Calculated properties

Within HSE06, the (100) surface of Nb5V (space group C2/m) (14.5 Å film) is found to have a WF of 3.6 eV.
Within r²SCAN, the (010) face of B2LaRu2 (space group Fddd) (9.1 Å film) is found to have a WF of 3.9 eV.
Within optB86b-vdW+SOC, a (010) slab of RuTa (about 10 Å thick, with Co for the outermost Ru) is found to have a WF of 5.1 eV.
Within PBEsol, the (110) face of CoGa4Rh3 (space group P4/mmm) (4.2 Å film) is found to have a WF of 4.8 eV.
A (100) film of Pd2Au2Bi (about 14 Å thick (on the ordered crystal's own axes), with Ag for the outermost Au) was studied in optPBE-vdW, where its WF equals 4.6 eV.
A freestanding sheet of I4MoOTl (space group C2) (3 layers) was studied in LDA (remark: not the ground state), where its WF equals 5.4 eV.
The (110) face of AlCuRhSc (space group F-43m) (6.5 Å film) was studied in HSE06, where its WF equals 4.0 eV.
Within r²SCAN+rVV10, the (110) face of Heusler CuNi2Sb (8.3 Å film) is found to have a WF of 4.7 eV.
Within PBEsol, the (010) face of GePd3 (space group Pnma) (11.6 Å film) is found to have a WF of 4.7 eV.
Within PBEsol, the (101) face of Ag4Mg5Pd (space group P4/mmm) (12.7 Å film) is found to have a WF of 3.8 eV.
Within HSE06, the (010) face of CuGe4La2Pt (space group Amm2) (6.5 Å film) is found to have a WF of 3.9 eV.
The (001) face of In2Se (space group Cmcm) (12.0 Å film) was studied in PBEsol, where its WF equals 4.1 eV.
Within HSE06, the (100) surface of Pt5Zn2Al (space group Pbam) (13.5 Å film) is found to have a WF of 4.9 eV.
The (101) face of HfSb2 (space group I4/mcm) (11.3 Å film) was studied in optPBE-vdW, where its WF equals 4.5 eV.
The (110) face of Cu2InMg (space group Fm-3m) (11.1 Å film) was studied in HSE06, where its WF equals 4.2 eV.
The (11-20) face of CoCu5Sn6 (space group R-3) (10.6 Å film) was studied in HSE06, where its WF equals 4.4 eV.